Simulation summary

Q: What does r²SCAN+U give for Na4Mn3SiO7 [P3]?
A: The shear elastic modulus is 20 GPa and the Young's modulus is 52 GPa.

Task: estimate the r2SCAN meta-GGA result for TiAl3-type Pd3Tl.
Answer: shear elastic modulus 42 GPa and Young's modulus 114 GPa

Task: estimate the r²SCAN+U result for V3(BO3)2 [Pnnm].
Answer: shear elastic modulus 67 GPa and Young's modulus 175 GPa

Task: estimate the r2SCAN meta-GGA result for Mo2O3 [R-3c].
Answer: shear elastic modulus 169 GPa and Young's modulus 426 GPa

Task: estimate the r2SCAN meta-GGA result for Pa2GeS [R-3m].
Answer: shear elastic modulus 47 GPa and Young's modulus 125 GPa

Q: What does r2SCAN meta-GGA give for BiInO3 [R3c]?
A: The shear elastic modulus is 31 GPa and the Young's modulus is 84 GPa.

Q: What does r2SCAN meta-GGA give for CaFe3Sn4 [Fmmm]?
A: The shear elastic modulus is 36 GPa and the Young's modulus is 90 GPa.

Q: What does r2SCAN meta-GGA give for Zr3Nb2Ge3 [P6_3/mcm]?
A: The shear elastic modulus is 73 GPa and the Young's modulus is 188 GPa.

Task: estimate the r2SCAN meta-GGA result for MgZn2Se3 [Cc].
Answer: shear elastic modulus 25 GPa and Young's modulus 65 GPa

Q: What does r2SCAN meta-GGA give for CuMgO2 [C2/m]?
A: The shear elastic modulus is 81 GPa and the Young's modulus is 207 GPa.

Q: What does r2SCAN meta-GGA give for KMn3CuAs3 [P4/nmm]?
A: The shear elastic modulus is 21 GPa and the Young's modulus is 52 GPa.

Task: estimate the r2SCAN meta-GGA result for Mn2Ir5AlB2 [P4/mbm].
Answer: shear elastic modulus 131 GPa and Young's modulus 334 GPa

Q: What does r²SCAN+rVV10 give for ordered Mg0.5Zn0.5Se [Pmn2_1]?
A: The shear elastic modulus is 22 GPa and the Young's modulus is 59 GPa.

Task: estimate the r²SCAN+rVV10 result for monoclinic GeAs.
Answer: shear elastic modulus 25 GPa and Young's modulus 60 GPa

Q: What does r2SCAN meta-GGA give for Fe2Ru3RhSn2 [I-42d]?
A: The shear elastic modulus is 100 GPa and the Young's modulus is 260 GPa.

Q: What does r²SCAN+rVV10 give for ordered MgTe0.5Se0.5 [I-42d]?
A: The shear elastic modulus is 15 GPa and the Young's modulus is 41 GPa.

Q: What does r2SCAN meta-GGA give for Co7Ge [C2/m]?
A: The shear elastic modulus is 83 GPa and the Young's modulus is 216 GPa.

Task: estimate the r2SCAN meta-GGA result for zinc blende BeS [F-43m].
Answer: shear elastic modulus 70 GPa and Young's modulus 169 GPa

Task: estimate the r2SCAN meta-GGA result for Ca2Mg3CdNiS7 [R-3m].
Answer: shear elastic modulus 46 GPa and Young's modulus 116 GPa

Task: estimate the r2SCAN meta-GGA result for VCr3Al2 [P4mm].
Answer: shear elastic modulus 102 GPa and Young's modulus 235 GPa

Q: What does r2SCAN meta-GGA give for CaBe5P4 [P2_1/c]?
A: The shear elastic modulus is 68 GPa and the Young's modulus is 161 GPa.

Q: What does r²SCAN+U give for MoO2 [I4_1/amd]?
A: The shear elastic modulus is 48 GPa and the Young's modulus is 133 GPa.

Task: estimate the r²SCAN+U result for BaCuO2 [I41/amd].
Answer: shear elastic modulus 34 GPa and Young's modulus 92 GPa

Q: What does r2SCAN meta-GGA give for MgMnPd2 [Pmma]?
A: The shear elastic modulus is 48 GPa and the Young's modulus is 128 GPa.

Task: estimate the r2SCAN meta-GGA result for ordered Sr0.5Ca0.5NdCo2 [P3m1].
Answer: shear elastic modulus 18 GPa and Young's modulus 48 GPa

Task: estimate the r2SCAN meta-GGA result for CoNiIr2 [I-4m2].
Answer: shear elastic modulus 148 GPa and Young's modulus 379 GPa

Task: estimate the DFT (PBEsol) result for CoPd6AuSe4S4 [P-4].
Answer: shear elastic modulus 24 GPa and Young's modulus 69 GPa

Q: What does r2SCAN meta-GGA give for Cs2BiH [I4mm]?
A: The shear elastic modulus is 3 GPa and the Young's modulus is 8 GPa.

Q: What does r2SCAN meta-GGA give for defect pyrochlore AgSbO3?
A: The shear elastic modulus is 75 GPa and the Young's modulus is 192 GPa.

Q: What does r2SCAN meta-GGA give for Re3C [R-3m]?
A: The shear elastic modulus is 163 GPa and the Young's modulus is 430 GPa.

Task: estimate the r2SCAN meta-GGA result for KBa3Ir2NbO12 [R3m].
Answer: shear elastic modulus 64 GPa and Young's modulus 162 GPa

Task: estimate the r²SCAN+U+rVV10 result for MoBr2 [P21/c].
Answer: shear elastic modulus 9 GPa and Young's modulus 26 GPa